Calculated properties

cyclo-C(CHCH3)CHCHCHCH adsorbed on Rh(100) was studied in rev-vdW-DF2, where its zero-point energy change on adsorption (ΔZPE) equals -0.01 eV, its net Bader charge of the adsorbate equals -0.17 e, its ΔΦ (after minus before adsorption) at one adsorbate per 1.16 nm² equals -0.93 eV and its maximum harmonic vibrational wavenumber of the adsorbate equals 3101 cm-1. CH3CH(CH3)NH2 adsorbed on Al-terminated NiAl(100) was studied in rev-vdW-DF2, where its zero-point energy change on adsorption (ΔZPE) equals 0.06 eV, its net Bader charge of the adsorbate equals -0.15 e, its ΔΦ (after minus before adsorption) at one adsorbate per 1.0 nm² equals -0.90 eV and its maximum harmonic vibrational wavenumber of the adsorbate equals 3299 cm-1.